## Ti4Cd4B7 (P-3m1)
r²SCAN results
volumetric mass density: 6.48 g cm⁻³
energy relative to competing phases: 10 meV per atom
cohesive energy Ec: 5.20 eV per atom
density of states at the Fermi energy: 0.21 per eV per atom

## Ti7In2Ga2B8 (P-6m2)
r²SCAN results
volumetric mass density: 5.66 g cm⁻³
energy relative to competing phases: 36 meV per atom
cohesive energy Ec: 5.71 eV per atom
density of states at the Fermi energy: 0.30 per eV per atom

## Ta5CuAu4 (Cmmm)
GGA-PBEsol results
volumetric mass density: 17.45 g cm⁻³
energy relative to competing phases: 108 meV per atom
density of states at the Fermi energy: 0.64 per eV per atom

## InTa4Se8 (R3m)
r²SCAN results
volumetric mass density: 8.22 g cm⁻³
energy relative to competing phases: 10 meV per atom
cohesive energy Ec: 5.05 eV per atom